Calculated properties

Calculations on the (010) facet of Pd3Ag4 (Immm) (9.9 Å film) with PBEsol yield a work function of 4.87 eV.
Calculations on the (111) facet of Mn8N (Fm-3m) (16.5 Å film) with BEEF-vdW (remark: doubtful) yield a work function of 5.19 eV.
With PBEsol, we obtain for the (001) surface of Ba4Ga (I4/m) (12.5 Å film) a work function of 2.52 eV.
With PBEsol, we obtain for the (11-20) surface of Hf4GaAsN2 (P-6m2) (8.2 Å film) a work function of 3.54 eV.
With BEEF-vdW, we obtain for the (110) surface of Zr2CrZn (P4/mmm) (6.9 Å film) a work function of 4.28 eV.
Calculations on the (110) facet of ordered Sr0.5Ca2.5Zn2 (P4/mmm) (7.8 Å film) with HSE06 yield a work function of 2.92 eV.
Calculations on a neutral Nb vacancy (10-fold site) in a sheet of Nb3Se2 (45-atom cell) with HSEsol yield a work function of 4.17 eV.
With PBEsol, we obtain for the (10-10) facet of ordered HfAs0.5P0.5 (R-3m) (6.4 Å film) a work function of 4.34 eV.
With rev-vdW-DF2, we obtain for the (100) surface of Ti2Zn5Si (Pbam) (5.5 Å film) a work function of 3.78 eV.
Calculations on a (0001) film of TaRu3 (about 9 Å thick, with Al for the outermost Ru) with r2SCAN yield a work function of 4.36 eV.
Calculations on the (101) facet of Ti3RhPt2 (P4/mmm) (10.9 Å film) with HISS yield a work function of 4.30 eV.
With rMS-RPBEl, we obtain for the (11-20) facet of ScSe (P-6m2) (5.4 Å film) a work function of 2.88 eV.
Calculations on the (10-11) surface of Sr4In2Ga (R-3m) (14.3 Å film) with BEEF-vdW yield a work function of 3.02 eV.
With WC, we obtain for the (010) facet of ordered Hf0.5Zr0.5N (C2/m) (7.9 Å film) a work function of 3.83 eV.
Calculations on the (100) surface of B3N2As (I-4m2) (8.5 Å film) with HSE06 (remark: doubtful: the run may have ended in a false, metastable or unconverged electronic or spin state) yield a work function of 4.13 eV.
Calculations on the (11-20) facet of BaZrPd2Sb2 (P-3m1) (9.1 Å film) with WC (remark: doubtful) yield a work function of 3.28 eV.